compound	space group	case	theory	remark	result
chalcopyrite CuGaTe$_{2}$	-	Co replacing Cu (Co$_{\mathrm{Cu}}$), 1 in 8	r2SCAN+rVV10	-	net spin moment of the cell 2 μB; largest spin moment on one atom 1.858 μB
Al$_{3}$Co$_{3}$NbTa	P4mm	Au replacing Co (Au$_{\mathrm{Co}}$) (next to 4 Al, 4 Co and 4 Ta), 1 in 12	SOGGA	-	density of states within about 0.4 eV of the Fermi level 0.827 states/eV per atom; spin polarisation near the Fermi level -1.80 %; net spin moment of the cell 5.959 μB; largest spin moment on one atom 0.793 μB
GeSi	P$\bar{6}$m2	neutral Ge vacancy (V$_{\mathrm{Ge}}$) (site 2 of 3), 36-atom cell, Ge-rich	PET-OMat-S (machine-learned potential)	-	formation energy 3.28 eV
O$_{4}$TaV	P2/c	-	HSE06	doubtful	calculated widest gap near the Fermi level 2.553 eV
Pt$_{2}$SiSr (11$\bar{2}$0) surface	P6$_{2}$22	7.2 Å film	PBEsol	-	density of states within about 0.2 eV of the Fermi level 0.514 states/eV per atom
Cd$_{3}$Se$_{2}$Te$_{3}$Zn$_{2}$	Cm	Au replacing Cd (Au$_{\mathrm{Cd}}$) (next to 4 Se), 1 in 9	PET-OMat-S+D3(BJ) (machine-learned potential)	-	substitution energy 1.72 eV
CdGa$_{2}$O$_{4}$	P$\bar{4}$2m	Zn replacing Ga (Zn$_{\mathrm{Ga}}$), 1 in 8	r2SCAN	-	lattice constant a 4.343 Å; lattice constant c 5.249 Å; mean distance from the doped site to its 4 nearest neighbours 1.935 Å; change in volume per atom 0.630 %
AlNbRu$_{2}$	Fm$\bar{3}$m	Li replacing Nb (Li$_{\mathrm{Nb}}$), 12.5% Li	r2SCAN	-	density of states within about 0.4 eV of the Fermi level 0.410 states/eV per atom
Ba4N2HBr	R-3m	neutral H vacancy, 32-atom cell	DD-PBE0	-	calculated widest gap near the Fermi level 1.296 eV; calculated gap between filled and empty levels 1.296 eV; net spin moment of the cell 1 μB; largest spin moment on one atom 0.037 μB
Br$_{5}$ClHfRb$_{2}$	I4mm	neutral Rb vacancy (V$_{\mathrm{Rb}}$), 36-atom cell, from the pure elements	r2SCAN+D3(BJ)-ATM	doubtful: the cell's symmetry or starting geometry may have kept it from a lower structure	formation energy 5.38 eV
Al$_{4}$HfTa	F$\bar{4}$3m	neutral Al vacancy (V$_{\mathrm{Al}}$), 24-atom cell	r2SCAN-L	-	density of states within about 0.4 eV of the Fermi level 0.323 states/eV per atom
KO$_{4}$Rb$_{2}$Tc (100) surface	I$\bar{4}$	15.8 Å film	SCAN+rVV10	-	calculated smallest direct gap 0.563 eV
kappa-Mo$_{4}$O$_{3}$Zr$_{9}$	-	Ta replacing Zr (Ta$_{\mathrm{Zr}}$) (14-fold site), 1 in 18	BEEF-vdW	-	density of states within about 0.4 eV of the Fermi level 0.717 states/eV per atom
MgNiP	P4/nmm	(100) surface, 7.5 Å film	HSE06	-	calculated band gap 0.00 eV
C14 Be$_{2}$Re (10$\bar{1}$0) surface	-	11.3 Å film	HISS	-	density of states within about 0.2 eV of the Fermi level 0.295 states/eV per atom
GeSc$_{6}$Te$_{5}$ (100) surface	C2/m	10.0 Å film	PBEsol	-	work function 3.45 eV